First-principles data

Compound, Space group, Case, Functional, Remark, Result
an O vacancy with added N near the interface of amorphous HfO2 on amorphous InGa3Zn2O8, -, 2.5 Å into the amorphous InGa3Zn2O8 from interface 1, TASK, one site in one model; the glass itself may hold the carrier; includes a wider rearrangement of the stack; its depth differs with its charge; the same calculation in HSE06 missed its lab check, defect level (+5/+4) above EV of a-InGa3Zn2O8 0.19 eV
amorphous SiO2 surface model (OH coverage = 4.1 nm⁻²), -, "band of the Si-O stretch of O bonded to Hf and Si (mixed with the symmetric Hf-O stretch of O bonded to Hf and Si; motion of the slab's own bonds; the higher in wavenumber of 2 such; one mode per cell) at the reacting site after the step (O)2HfCl2* + H2O → (O)2HfCl(OH)* + HCl (earlier: HfCl4 binds at O-H and loses Cl as HCl, then the grafted group loses Cl as HCl to another O-H), computational cell 1.5 nm² in area", HSE06-D3(BJ), "not checked against measurements; one small patch, and a learned potential made the glass; the product may have lower forms", IR intensity per cell from the dynamic dipole normal to the surface 330 km/mol
uncovered monoclinic HfO2 (-111), -, "reaction Hf(Me2amd)2* + H(Me2amd)(g) → Hf(Me2amd)3* + H* (on O) (Me2amd = N,N'-dimethylacetamidinate) at a top Hf atom (originally bonded to 6 O), periodic surface cell, 1.31 nm² in area", HSE06-D3(BJ)//r²SCAN+rVV10, not checked against measurements; a state may be metastable; crowded by its periodic images; the last uptake includes an O atom's return to its site, reaction energy for uptake of the ligand -0.05 eV
P21/c monoclinic phase of ZrO2 with Tb dopants at 12.5% of cation sites and charge-neutralizing O vacancies at 3.12% of sites, -, "σ = 0, single SQS configuration, Zr28Tb4O62", r2SCAN meta-GGA, not checked against measurements, "minimum pseudocubic lattice parameter 5.201 Å; median of the three pseudocubic lattice parameters 5.249 Å; max(apc, bpc, cpc) 5.358 Å"
amorphous In-Zn-O with In:Zn = 1:2, -, "O atom (bonded to 4 Zn; 3.23 Å from the defect) at an O vacancy (charge +2; the missing O was bonded to 4 Zn; nearest metals Zn at 2.0 Å, Zn at 2.1 Å, Zn at 2.3 Å, Zn at 2.5 Å and Zn at 3.5 Å)", r2SCAN meta-GGA, "not checked against measurements; a learned potential made the glass; includes a lasting rearrangement of the glass; without the cell's charged background, about 0.2 eV higher per unit of positive charge; with the core hole its sign may differ", initial-state chemical shift of the O 1s binding energy from its mean in the defect-free film 0.90 eV; initial-state oxygen 1s core-electron binding energy minus that of the same atom without the defect 0.31 eV
cubic C (carbon), "Fd-3m, cubic", "Al substitutional next to the C self-interstitial, minimum-energy configuration at every charge state", DD-r²SCAN, -, minimum principal component of the elastic dipole tensor for q = 0 (positive = expansive) 25.5 eV; second-largest principal component of the elastic dipole tensor for charge state 0 (positive if the defect expands the lattice) 56.1 eV; largest principal value of the elastic dipole tensor in charge state 0 (positive for lattice expansion) 85.7 eV
amorphous-phase Ga2O3, -, "Ga atom (with a share of the trapped electrons; neighbours O at 1.85, 1.88 and 1.92 Å; nearest metal Ga at 2.42 Å; 2.95 Å from the defect) at interstitial H (charge -1; as a hydroxyl; nearest metals Ga at 2.4 Å, Ga at 2.5 Å, Ga at 2.8 Å, Ga at 3.0 Å and Ga at 3.0 Å)", HSE06 ΔSCF on r²SCAN geometries, "not checked against measurements; a learned potential made the glass; metals trap two of the electrons; includes a lasting rearrangement of the glass; without the cell's charged background, about 0.2 eV higher per unit of positive charge", Ga 2p XPS binding energy shift vs. the mean over Ga atoms in the defect-free film -0.03 eV
"the aqueous oxidation of the Si-Si bond of SiH(OH)-Si on an edge of a ten-atom cage cut from silicon and capped with H, as on a (100) face (a cluster model of silicon) by H2SO5", -, "3 further explicit waters, etchant at 1 mol/L, its parts already together, a second alternative to the lowest path found, multistep oxidation", LC-ωPBE-D3(BJ)/SMD//B3LYP-D4, this method missed its lab check, ΔG‡ at 25 °C (maximum rise in G from the reactants or any prior minimum) 125.7 kJ/mol
N vacancy close to the GaN(1-100)/Si3N4 interface, -, "at a depth of 1.3 Å in amorphous Si3N4 from interface 2, 3-fold coordinated by Si", HISS, one site in one model; a metastable level in HSE06; the defect moves or rebonds away from this site; not converged with the cell's size; the same calculation in HSE06 missed its lab check, "E(+3/+2) − EV, with EV of GaN 2.32 eV; E(+2/+1) − EV, with EV of GaN 2.16 eV"
excess Ir atom in a SiC:H dielectric with 42% H, -, Fermi energy at midgap, DD-PBE0 on r²SCAN geometries, not checked against measurements; the glass is a bond-switching model; no lower charge was tried, preferred charge state -1 e
gaseous TeHI, -, name: hydridoiodotellurium, binary-encounter-Bethe (BEB) theory on G0W0 levels//ωB97X-D3(BJ), not checked against measurements, Maxwellian EII rate coefficient at kT_e = 2 eV 9e-16 m³/s; Maxwellian EII rate coefficient at kT_e = 3 eV 5.6e-15 m³/s; Maxwellian EII rate coefficient at kT_e = 5 eV 2.8e-14 m³/s; Maxwellian EII rate coefficient at kT_e = 10 eV 1.1e-13 m³/s
reaction Ti(C6H6)2(g) + 6 Al(CH3)2Cl(g) + 9/2 H2(g) → Al3Ti(s) + 3 Al(CH3)Cl2(g) + 2 C6H6(g) + 9 CH4(g), -, -, ωB97M-V with measured sublimation enthalpies and rev-vdW-DF2's formation energy of the solid, this method missed its lab check, "change in enthalpy on reaction, ΔH, at 298 K -6.81 eV"
"CH3/CoAl(110) adsorption system (Al/Co-terminated, precovered with 17.6 Co atoms nm⁻²)", -, slab area 0.91 × 10⁻¹⁴ cm² per cell, r²SCAN+rVV10//rev-vdW-DF2, the same calculation in rev-vdW-DF2 missed its lab check on clean surfaces; the energy of spin polarization is rev-vdW-DF2's; the slab's lower magnetic state isn't used, energy of adsorption (negative = exothermic) -2.62 eV
"interfacial Ni at coincident Ru(0001)/TaN(0001) (WC type, N-terminated)", -, "Γ = 1/1.01 atoms/nm², 16:13 interface supercell, twisted by 13.9°, TaN lattice strained 2.2% and 2.2%", RPBE, "not checked against measurements; an idealized interface, with no sites tried inside the TaN", min E_seg vs. substitutional solute in bulk Ru (E_seg < 0: segregation favored) -0.54 eV
4H-silicon carbide, -, "Al on the Si site next to Mg on the Si site, minimum-energy configuration at every charge state", r2SCAN meta-GGA, the spin is unsure; not checked against measurements, "relaxation volume ΔV_rel of the 0 charge state 10.9 Å^3; formation energy sensitivity to equibiaxial tensile strain in the (001) plane for the defect with charge 0, ∂E_form/∂ε -289 meV/%; dE_f/dε for uniaxial stress ∥ [100] (ε > 0 in tension, q = 0, min. over orientations) -118 meV/%; strain derivative of the defect formation energy for uniaxial stress along [100] (tensile strain positive), charge state 0, maximum over defect orientations -110 meV/%"
surface reaction CH3OH* → CH3O* + H* over Ru(0001) in the presence of 2.5 adsorbed acac groups per nm², -, "1.59 nm² cell, acac: acetylacetonate", r²SCAN+rVV10//rev-vdW-DF2, the same calculation in rev-vdW-DF2 missed its lab check on clean surfaces' barriers, forward activation barrier from the adsorbed reactant 0.79 eV; reverse reaction barrier with respect to separately adsorbed products 1.20 eV
ZnTe (zinc telluride), -, Rh on the Zn site, HSE06 hybrid DFT, "spin-orbit coupling matters here, and is left out; less sure for a partly filled d or f shell", ε(1−/0) − Ev 1.14 eV; Ec − ε(1−/0) 1.18 eV
Cu diffusion along the coincidence interface of Ru(0001) with TiN(001), -, "lattices matched 16:11 by surface cells, in-plane rotation 4.3°, TiN lattice strained to fit by 3.1% and -0.2%", DFT (PBEsol), the same calculation in r2SCAN missed its lab check; an idealized interface, energy barrier for migration along [2-1-10] of the pair formed by Cu on a Ru site and a Ru vacancy 3.10 eV; energy barrier for migration along [01-10] of the pair formed by Cu on a Ru site and a Ru vacancy 3.10 eV
GaAs (F-43m) with Ca on 6.25% of the Ga sites (1.4×10²¹ cm⁻³), -, "periodic array of neutral dopants, at the undoped r2SCAN lattice, no spin-orbit coupling", LAK on r²SCAN geometries, the same calculation in HSE06 missed its lab check, doping-induced increase in optical bandgap 0.527 eV
"Si0.5Ge0.5(100)-(2×1), with one H on each dimer atom", -, "one impact of a neutral 25 eV Ar atom, incident along the normal, aimed at a point 0.1 Å from the highest Si atom, on a line that passes 0.50 Å from H 1.4 Å above the top and 0.10 Å from Si at the top, slab at 0 K, at the moment of the greatest force on the projectile", PBEsol on r²SCAN geometries, "not checked against measurements; one trajectory, not a mean", potential energy relative to the slab at rest and the projectile at infinity 10.74 eV
oxygen-vacancy–fluorine complex near the interface of SiO2-capped polar GaN, -, "a-SiO2/GaN(000-1) N-face, interface 2, 1.4 Å into the a-SiO2", HSE06 hybrid DFT, one site in one model; not checked against measurements, "Eb(F) at constant q = +1 (vs. free F atom, Eb > 0 means bound) 6.34 eV; Eb(F) at constant q = 0 (vs. free F atom, Eb > 0 means bound) 3.71 eV; F binding energy relative to the gas-phase atom (positive when bound, electron chemical potential at the GaN CBM) 4.40 eV"
vitreous InGaZnO4, -, "one N2 molecule, at one cell's bottleneck, in a ring of 4 In, 2 Zn and 6 O atoms, centred 1.84 Å from the nearest atom of the undisturbed glass, closest contact N to Zn 2.06 Å", rev-vdW-DF2 on r²SCAN+rVV10 geometries, not checked against measurements; a learned potential made the glass; bonds of the glass change; a lower path may be missing, "permeation energy barrier ΔE_perm (top of the easiest pathway through the glass, with the free gas as zero) 3.98 eV; diffusion barrier (highest point on the lowest-barrier path through the glass, relative to the lowest-energy site) 2.69 eV"
reaction Ti(cyclo[CCHCHCHCH])(CH3)2(Cp)* → Ti(CH3)2(Cp)* + cyclo[CCHCHCHCH]* on Si/Ti-terminated C54-TiSi2(131) (axes a < b < c), -, -, r²SCAN+rVV10//rev-vdW-DF2, "the same calculation in rev-vdW-DF2 missed its lab check; an adsorbate's ring lies on the surface, and has nearly left its metal", forward activation barrier from the adsorbed reactant 1.05 eV
single W atom adsorbed on the Cu(111) surface at a biaxial tensile strain of 1.5%, -, -, r²SCAN+rVV10, -, shortest distance to an Cu atom at the most stable adsorption site 2.49 Å; had at the global-minimum site (zero at the clean surface's outermost atom) 1.94 Å; Bader charge at the lowest-energy site 0.26 e; absolute Hirshfeld spin moment of the adatom at its most stable site 3.75 μB
amorphous Ga-Zn-O with Ga:Zn = 5:1, -, "Ga atom (bonded to 4 O; 3.67 Å from the defect) at interstitial H (charge -1; as a hydroxyl; nearest metals Ga at 2.4 Å, Ga at 2.5 Å, Ga at 2.5 Å, Ga at 2.7 Å and Ga at 2.9 Å)", r2SCAN meta-GGA, such values missed their lab check; a learned potential made the glass; metals trap two of the electrons; includes a lasting rearrangement of the glass, nuclear quadrupole coupling constant C_Q of ⁷¹Ga 12.6 MHz; EFG tensor asymmetry 0.74
TaN, P-62m, "S trapped at a vacancy of Ta, the lowest of the inequivalent Ta sites, S next to 1 Ta and 3 N, including the vacancy's formation, S taken from H2S with release of H2, removed Ta referred to the pure element", RPBE on rescaled r²SCAN geometries, not checked against measurements, solution energy without ZPE correction 5.35 eV; solution energy E_sol with r²SCAN ZPE 5.27 eV
"Ti(OiPr)4 adsorbed on Ge(100)-(2×1), with one Cl on each dimer atom", -, "coverage 0.39 per nm², intact", RPBE-D3//r²SCAN+rVV10, not checked against measurements, "adsorption energy, defined as E(adsorbate/surface) − E(surface) − E(free adsorbate) -0.67 eV"
MgO (magnesium oxide), -, "H in an interstitial position, q = -1", HSE06 (partly with r²SCAN force constants) + T-matrix, not checked against measurements; the defect's scattering is probably a little low; a charged defect's resonance can depend on the cell's size, "lowest-lying phonon scattering resonance frequency, phase-shift derived, sharp or broad 6.4 THz"
gas-phase protolysis Ti(CH3)2Cp2 + N2H4 → Ti(NH2NH)(CH3)2Cp + CpH, -, -, transition-state theory with Eckart tunneling on ωB97M-V//ωB97X-D3(BJ), this method missed its lab check on rates, log10 of the ratio of reaction rate to collision rate at 100 °C in the high-pressure limit -17.7; log10 of the ratio of reaction rate to collision rate at 200 °C in the high-pressure limit -15.1; log10 of the ratio of reaction rate to collision rate at 300 °C in the high-pressure limit -13.3; log10 of the ratio of reaction rate to collision rate at 400 °C in the high-pressure limit -12.0
"carbon-doped polar orthorhombic Hf0.5Zr0.5O2 (space group Pca2_1), C on 3.12% of anion sites, compensating V_O on 3.12% of O sites", -, "σ = 0, single SQS configuration, Hf16Zr16C2O60", DFT-LDA, -, mean static relative permittivity at constant strain 24.6; clamped static relative permittivity along a (long axis) 21.3; εb at fixed strain (static) 26.1; clamped static relative permittivity along the polar axis c 26.6
dicobalt hexacarbonyl tert-butylacetylene adsorbed on bare β-Si3N4(0001), -, "coverage 0.67 per nm², reacted: split into Co2C12H9O6 (on N and Si) and H (on N), 1 C-H bond opened", rev-vdW-DF2//r²SCAN+rVV10, "not checked against measurements; the surface is metastable, as it has a lower form; other products may be lower", reactive adsorption energy relative to the gas-phase molecule (negative = exothermic) -6.73 eV
amorphous In-Ga-Zn-O (In:Ga:Zn = 1:4:1), -, "O atom (bonded to 2 Ga and 1 Zn at 1.85 to 1.99 Å), melt-quench model no. 3, without defects", LAK on r²SCAN geometries, such values missed their lab check; a learned potential made the glass, ¹⁷O quadrupole coupling constant (C_Q) 5.34 MHz